DFT results

compound  space group  case  theory  remark  result  observed
SrSnTeO6  P312  Nb substituting for Sn, 1 in 6  r2SCAN  -  M_tot per cell 1 μ_B; largest atomic spin magnetic moment 0.399 μ_B  -
In3N7Sc2Y2  C2/m, monoclinic  -  r2SCAN  -  calculated largest spacing between adjacent energy levels near the Fermi level 0.956 eV; calculated energy of the lowest unoccupied state relative to the highest occupied state 0.956 eV  -
Cd4Se5Zn (11-20)  R3m, rhombohedral  film 8.5 angstroms in thickness  HSE06  -  conduction band minimum below the vacuum level 4.0 eV  -
BGaP2  Pm, monoclinic  neutral lithium interstitial (Li_i), supercell size: 24 atoms, reference: pure elements  PET-OMat-S (machine-learned potential)  -  formation enthalpy 0.4 eV  -
IrCo  R-3m  (0001) surface, 8.3 Å film  HSE06  -  calculated band gap 0.0 eV  -
Pt7In  Fm-3m  Ga substituting for In, 1 in 8  SG4  -  substitution energy E_sub -0.4 eV  -
GaRh2Ta (110)  P4/mmm, tetragonal  film 6.1 angstroms in thickness  r2SCAN  -  DOS near EF (about ±0.2 eV) 0.607 states/eV per atom  -
Ag2Cl4CuLi  I-42m, tetragonal  -  r2SCAN  doubtful  hole effective mass (harmonic mean over directions) 3.183 m_e  -
CdSe2Te2Zn3  Cm, monoclinic  -  PBEsol  -  calculated minimum vertical band gap 0.568 eV  -
CmPt2  Fd-3m, cubic  neutral platinum replacing Cm (Pt_Cm), 24-atom supercell  LDA  -  DOS near EF (about ±0.4 eV) 0.586 states/eV per atom; spin polarization near the Fermi level -3.10 %; M_tot per cell 48.08 μ_B; largest atomic spin magnetic moment 6.640 μ_B  -
AuInTe2 (100)  P21, monoclinic  film 13.7 angstroms in thickness  optB88-vdW  -  valence band maximum below the vacuum level 5.2 eV  -
NiCu3  R-3m  (11-20) surface, 5.0 Å film  r2SCAN  -  calculated band gap 0.0 eV  bulk Cu0.75Ni0.25 (alloy, Fm-3m): band gap = 0 eV (metallic, no gap)
Pd2PtTe6  P-3m1, trigonal  neutral vacant platinum site (Va_Pt), supercell size: 36 atoms, reference: pure elements  PBEsol  -  formation enthalpy 1.8 eV  -
AgAu5  P4/mmm, tetragonal  neutral vacant gold site (Va_Au) (site 3 of 3), 24-atom supercell  r2SCAN  -  DOS near EF (about ±0.4 eV) 0.284 states/eV per atom  -
ZrV2WC2  Pmma  -  r2SCAN+SOC  -  DOS near EF (about ±0.4 eV) 0.466 states/eV per atom  -
B4CO4 (110)  I-4, tetragonal  film 16.1 angstroms in thickness  r2SCAN+D4  -  conduction band minimum below the vacuum level 2.4 eV  -